Calculated properties

| formula | case | theory | remark | result |
|---|---|---|---|---|
| Ga-Zn-O in the amorphous phase (Ga:Zn at. ratio 1:2) | Zn atom (bonded to 3 O; to 4 O without the defect; 3.26 Å from the defect) at an O vacancy (charge +2; the missing O was bonded to 3 Zn; nearest metals Zn at 1.8 Å, Zn at 1.9 Å, Ga at 3.0 Å, Ga at 3.1 Å and Ga at 3.2 Å) | HSE06 on r2SCAN geometries | such values missed their lab check; a learned potential made the glass; includes a lasting rearrangement of the glass | zinc-67 quadrupolar coupling C_Q 53.6 MHz |
| In-Zn-O in the amorphous phase (In:Zn at. ratio 1:5) | Zn atom (neighbours O at 1.91, 1.93 and 1.98 Å; H at 1.80 Å; nearest metal Zn at 2.75 Å; 1.8 Å from the defect) at an O vacancy holding two H (charge +2; as one H on metal and a hydroxyl; the missing O was bonded to 4 Zn; nearest metals Zn at 1.7 Å, Zn at 2.0 Å, Zn at 2.2 Å, Zn at 2.6 Å and In at 3.1 Å) | HSE06 on r2SCAN geometries | such values missed their lab check; a learned potential made the glass; includes a lasting rearrangement of the glass | zinc-67 quadrupolar coupling C_Q 22.9 MHz; η_Q 0.19 |
| amorphous In-Ga-Zn-O (In:Ga:Zn = 2:1:3) | Zn atom (bonded to 5 O; 3.58 Å from the defect) at interstitial H (charge -1; as a hydroxyl; nearest metals Zn at 2.4 Å, Ga at 2.5 Å, Ga at 2.5 Å, Ga at 2.6 Å and Zn at 3.3 Å) | LAK on r2SCAN geometries | such values missed their lab check; a learned potential made the glass; metals trap two of the electrons, and in HSE06 such forms are almost never as stable as charge +1; includes a lasting rearrangement of the glass | zinc-67 quadrupolar coupling C_Q 16.3 MHz |
| In-Zn-O in the amorphous phase (In:Zn at. ratio 1:3) | Zn atom (bonded to 4 O; 3.56 Å from the defect) at an O vacancy holding one H (charge +1; as H on metal; the missing O was bonded to 2 In and 2 Zn; nearest metals Zn at 1.9 Å, Zn at 2.2 Å, In at 2.4 Å, In at 2.4 Å and Zn at 3.1 Å) | LAK on r2SCAN geometries | such values missed their lab check; a learned potential made the glass | zinc-67 quadrupolar coupling C_Q -17.8 MHz |
| Ga-Zn-O in the amorphous phase (Ga:Zn at. ratio 1:5) | Zn atom (bonded to 3 O and 1 H; to 4 O without the defect; 1.90 Å from the defect) at an O vacancy holding one H (charge -1; as H on metal; the missing O was bonded to 2 Ga and 1 Zn; nearest metals Ga at 1.6 Å, Zn at 2.0 Å, Ga at 2.9 Å, Zn at 3.0 Å and Zn at 3.3 Å) | DFT-r2SCAN | such values missed their lab check; a learned potential made the glass; metals trap two of the electrons, and in HSE06 such forms are almost never as stable as charge +1 | zinc-67 quadrupolar coupling C_Q 28.0 MHz; η_Q 0.52 |
| amorphous In-Zn oxide (In:Zn = 1:2) | Zn atom (bonded to 4 O at 1.93 to 2.03 Å), defect-free, quenched sample 6 | HSE06 on r2SCAN geometries | such values missed their lab check; a learned potential made the glass | zinc-67 quadrupolar coupling C_Q 17.8 MHz |
| amorphous In-Ga-Zn-O (In:Ga:Zn = 4:1:1) | Zn atom (neighbours O at 1.90, 1.98 and 2.12 Å; H at 1.75 Å; nearest metal In at 3.04 Å; 1.75 Å from the defect) at interstitial H (charge -1; as H on metal; nearest metals Zn at 1.8 Å, In at 1.8 Å, Zn at 3.2 Å, Ga at 3.4 Å and Ga at 3.7 Å) | LAK on r2SCAN geometries | such values missed their lab check; a learned potential made the glass; usually not the lowest form at this charge; includes a lasting rearrangement of the glass | zinc-67 quadrupolar coupling C_Q -29.5 MHz; η_Q 0.72 |
| Ga-Zn-O in the amorphous phase (Ga:Zn at. ratio 2:1) | Zn atom (bonded to 4 O; 2.57 Å from the defect) at interstitial H (charge -1; as a hydroxyl; nearest metals Ga at 2.4 Å, Zn at 2.6 Å, Zn at 2.7 Å, Zn at 3.1 Å and Ga at 3.2 Å) | LAK on r2SCAN geometries | such values missed their lab check; a learned potential made the glass; metals trap two of the electrons | zinc-67 quadrupolar coupling C_Q 19.0 MHz |